Ca4ZnGa3 [Pmm2, #25] was studied in r²SCAN, where its E_form equals -0.46 eV/atom.